Computed values

Formula & System & Theory & Remark & Ga 2p chemical shift in binding energy, referenced to the average of all Ga sites in the defect-free film [eV] \\
\hline
InGaZnO4 (amorphous, low density, 4.75 g/cm³) & Ga atom (neighbours O at 1.79, 1.81, 1.84 and 1.84 Å; nearest metal In at 2.97 Å; 2.38 Å from the defect) at interstitial H (charge +1; as a hydroxyl; nearest metals Ga at 2.4 Å, Zn at 2.6 Å, Ga at 3.2 Å, In at 3.2 Å and Ga at 3.4 Å) & r2SCAN ΔSCF & not checked against measurements; a learned potential made the glass; includes a lasting rearrangement of the glass; without the cell's charged background, about 0.2 eV higher per unit of positive charge & -0.16 \\